Calculated properties

[vdW-DF-cx] HgPdS2 [P3m1]: volume = 19.3 Å³/atom
[GGA-PBEsol] NbNi2 [Cmcm], +1.6% biaxial strain in the (001) plane (remark: without LO-TO splitting): top optical phonon = 242 cm-1
[HSE] MoTa4 [R-3m]: energy of formation = -0.09 eV/atom
[GGA-PBEsol] Al5PtTaTi [P4/mmm]: energy of formation = -0.39 eV/atom